DFT results

HSE gives ScBiS3 (R3c) (-0.8% uniaxial strain along [1-100]) a computed smallest direct gap of 2.453 eV, an energy relative to the unstrained cell of 0.323 meV/atom and a uniaxial stress, positive in tension of -0.547 GPa.
mBEEF predicts that KGaSi (P63/mmc) has a computed smallest direct gap of 0.947 eV.
DFT-LDA gives PdAl2 (Fm-3m) a density of states within about 0.4 eV of the Fermi level of 0.399 states/eV per atom.
GGA-PBEsol predicts that BaPtGa (P4/nmm) has a density of states within about 0.2 eV of the Fermi level of 0.741 states/eV per atom, a Drude plasma energy (mean over directions) of 3.710 eV, a Drude plasma energy (in the basal plane) of 4.073 eV, a Drude plasma energy (along c) of 2.847 eV, a resistivity times mean free path, ρλ (mean over directions) of 16.97 10⁻¹⁶ Ω m² and a resistivity times mean free path, ρλ (in the basal plane) of 15.10 10⁻¹⁶ Ω m².